{"formula": "an O vacancy with added H near the interface of Al2O3 on Ge(001)", "case": "0.4 Å into the amorphous Al2O3 from interface 1, the upper (001) face of Ge against Al2O3", "xc": "HSE06", "remark": "one site in one model; includes a wider rearrangement of the stack; not checked against measurements", "H dissociation energy to an interstitial site 5.8 Å into a-Al2O3, EF at the Ge VBM (positive if bound) [eV]": 0.03, "H binding energy (positive if bound) relative to interstitial H 5.8 Å into amorphous Al2O3, Fermi level at mid-gap of Ge [eV]": 0.03}